PET-MAD-S 1.6 (machine-learned potential) predicts that the (11-20) surface of CaZn2As2 (P-3m1) (4.2 Å film) has a surface energy per unit area of 0.70 J/m^2.
GGA-PBEsol predicts that the (100) surface plane of In3PAs2 (#44) (film 8.5 angstroms in thickness) has a surface energy per unit area of 0.57 J/m^2.
PET-MAD-S 1.6 (machine-learned potential) gives the (10-10) surface plane of La2Sn (#194) (film 14.7 angstroms in thickness) a surface energy per unit area of 0.97 J/m^2.
r2SCAN meta-GGA gives the (10-11) surface plane of Cu2Al3 (#166) (film 7.3 angstroms in thickness) (remark: doubtful: it includes the strain energy of another functional's geometry) a surface energy per unit area of 1.15 J/m^2.
PET-OMat-S (machine-learned potential) gives the (100) surface of GeSe2 (Fdd2) (9.8 Å film) a surface energy per unit area of 0.25 J/m^2.
GGA-PBE gives the (0001) surface of Pt2Sn3 (P63/mmc) (19.5 Å film) (remark: doubtful: it includes the strain energy of another functional's geometry) a surface energy per unit area of 0.66 J/m^2.
GGA-PBEsol gives the (001) surface plane of Ni3Al4 (#12) (film 13.6 angstroms in thickness) a surface energy per unit area of 1.62 J/m^2.
GGA-PBEsol predicts that the (010) surface plane of Cs2Rb (#69) (film 18.9 angstroms in thickness) has a surface energy per unit area of 0.08 J/m^2.
r2SCAN meta-GGA gives the (001) surface of CoNiSi2 (P21) (17.9 Å film) a surface energy per unit area of 1.36 J/m^2.
DFT-LDA gives the (10-10) surface plane of MnNiS2 (#166) (film 3.8 angstroms in thickness) a surface energy per unit area of 0.21 J/m^2.
r2SCAN+rVV10 predicts that the (111) surface plane of diruthenium phosphide (Ru2P) (#225) (film 15.8 angstroms in thickness) (remark: doubtful: it includes the strain energy of another functional's geometry) has a surface energy per unit area of 2.20 J/m^2.
SevenNet-0 (machine-learned potential) gives the (11-20) surface of TaPbSe2 (P-6m2) (5.2 Å film) a surface energy per unit area of 0.53 J/m^2.
SevenNet-l3i5 (machine-learned potential) predicts that the (110) surface plane of niobium(IV) carbide (NbC) (#216) (film 5.1 angstroms in thickness) has a surface energy per unit area of 1.76 J/m^2. As measured, NbC (Fm-3m) has a mean surface energy of 2.35 J/m².
DFT-LDA gives the (100) surface plane of stannic oxide (SnO2) (#82) (film 10.0 angstroms in thickness) (remark: doubtful: it includes the strain energy of another functional's geometry) a surface energy per unit area of -0.04 J/m^2.
DFT-LDA gives the (0001) surface plane of C40 niobium disilicide (#180) (film 8.8 angstroms in thickness) (remark: doubtful: it includes the strain energy of another functional's geometry) a surface energy per unit area of 2.56 J/m^2.
PET-OMat-S (machine-learned potential) predicts that the (11-20) surface plane of ordered In0.5Ga0.5As0.5Sb0.5 (#156) (film 6.6 angstroms in thickness) has a surface energy per unit area of 0.29 J/m^2.
SevenNet-l3i5 (machine-learned potential) predicts that the (11-20) surface of Al4P3As (R3m) (7.8 Å film) has a surface energy per unit area of 0.83 J/m^2.
AM05 gives the (100) surface plane of silicon carbide (SiC) (#40) (film 8.6 angstroms in thickness) (remark: doubtful: it includes the strain energy of another functional's geometry) a surface energy per unit area of 0.62 J/m^2. Experiment gives SiC (hexagonal, P63mc) a mean surface energy of 3 J/m².
PET-OMat-S (machine-learned potential) predicts that the (110) surface plane of ordered Sc0.6In0.2Al0.2N (#107) (film 6.6 angstroms in thickness) has a surface energy per unit area of 0.91 J/m^2.
GGA-PBEsol gives the (100) surface plane of nickel monosilicide (NiSi) (#59) (film 5.9 angstroms in thickness) a surface energy per unit area of 1.79 J/m^2.
GGA-PBEsol gives the (100) surface plane of barium metatantalate (BaTa2O6) (#55) (film 6.1 angstroms in thickness) a surface energy per unit area of 0.88 J/m^2.
MACE-MPA-0 (machine-learned potential) predicts that the (100) surface plane of BaZrGe2 (#31) (film 7.8 angstroms in thickness) has a surface energy per unit area of 0.58 J/m^2.
r2SCAN meta-GGA gives the (100) surface plane of ZnTeO4 (#62) (film 14.6 angstroms in thickness) (remark: doubtful: it includes the strain energy of another functional's geometry) a surface energy per unit area of 1.39 J/m^2.
DFT-LDA predicts that the (010) surface of TaW2Mo (Cmm2) (6.8 Å film) (remark: doubtful: it includes the strain energy of another functional's geometry) has a surface energy per unit area of 3.47 J/m^2.